| crystal | functional | separation between the metal and substrate slabs [angstrom] |
|---|---|---|
| Pt(001)–YTaO$_4$($\bar{1}$11) interface | r²SCAN+rVV10 | 1.88 |